| Compound | Symmetry | System | Functional | Specific surface energy [J/m2] |
|---|---|---|---|---|
| LiAl2PN4 | I-42m | (101) surface | r²SCAN | 2.31 |
| B1 thorium monoantimonide | - | (100)-oriented surface | GGA-PBE | 0.60 |
| LiScAu2 | Fm-3m, cubic | (110)-oriented surface | r2SCAN+rVV10 | 1.25 |
| PrMgGa | P-62m, hexagonal | (0001)-oriented surface | r²SCAN | 1.23 |
| Ba2ZnBiN | P2_1/m, monoclinic | (001)-oriented surface | r2SCAN+rVV10 | 0.56 |
| Pt6P | P4/mmm | (001) surface | r²SCAN | 1.15 |
| ScNbN2 | P6_3/mmc, hexagonal | (10-11)-oriented surface | GGA-PBE | 2.52 |
| LaOs2RhB2 | Cmmm, orthorhombic | (021)-oriented surface | r²SCAN | 2.00 |
| ThPtInGe2 | I4mm | (110) surface | r2SCAN+rVV10 | 0.83 |
| CsCo2Sb2 | I4/mmm, tetragonal | (001)-oriented surface, alternative termination, non-spin-polarized | r2SCAN+rVV10 | 0.67 |
| half-Heusler LuPdSb | - | (210)-oriented surface | r2SCAN+rVV10 | 1.54 |
| cubic NaWO3 | - | (110)-oriented surface | r²SCAN | 1.62 |
| Ce3InN | Pm-3m | (111) surface | GGA-PBE | 1.10 |
| ditantalum boride | Cmcm, orthorhombic | (001)-oriented surface | r²SCAN | 3.25 |
| LaRh3B2 | P6/mmm, hexagonal | (10-11)-oriented surface | r2SCAN+rVV10 | 1.80 |
| Zn2NBr | Pna2_1, orthorhombic | (011)-oriented surface, terminated at a different atomic plane | r2SCAN+rVV10 | 0.82 |
| CaLa2TiO6 | R-3 | (01-12) surface | r²SCAN | 1.14 |
| LiMgPd | Pbam, orthorhombic | (010)-oriented surface | r²SCAN | 0.63 |
| ThPb3 | Pm-3m, cubic | (111)-oriented surface | GGA-PBE | 0.47 |
| TaO(AsO4) | P4/n, tetragonal | (001)-oriented surface | r2SCAN+rVV10 | 0.82 |
| NbAu2 | P6/mmm | (11-21) surface | r²SCAN | 1.86 |
| MgNb3O3 | Pm-3m | (100) surface | r²SCAN | 1.28 |
| scheelite-type lithium scandium tetrafluoride | - | (100)-oriented surface | r²SCAN | 0.61 |
| InZrTe2 | R3m, rhombohedral | (01-12)-oriented surface | r2SCAN+rVV10 | 0.44 |